Computed values

At the HSE level, Fe on La's site in hexagonal La2O3 (P-3m1) (net spin 4 μB at charge -1 and 3 μB at charge -2) (remark: it has rearranged away from the named sites; the carrier changes its orbital on the way; a real capture probably passes through an excited state; one vibration describes it poorly; from an extrapolated curve; such barriers missed their lab check, and real ones can be far lower) shows a classical capture barrier from the configuration-coordinate curves (electron capture at charge -1) of 0.19 eV and a Marcus capture barrier (electron capture at charge -1) of 0.09 eV.
At the r²SCAN level, the point defect Cu_Si in Si2N2O (Cmc2_1, orthorhombic) (N↑ − N↓ equivalent to 2 μB at q = -1 and 1 μB at q = -2) (remark: from an extrapolated curve; such barriers missed their lab check, and real ones can be far lower) shows a classical capture barrier from the configuration-coordinate curves (hole capture at charge -2) of 1.51 eV.